When a surface Ti atom (bonded to 5 O, and to O of the adsorbate; 0.7 Å below the adsorbate-free surface's top heavy atom) beside intact adsorbed H2O2 on bare anatase TiO2(101) (coverage 0.86 per nm²) is calculated with r²SCAN on r²SCAN+rVV10 geometries, the ground-state Bader charge of Ti is 2.30 e and the Bader charge of Ti with the core hole (hole charge included) is 2.10 e.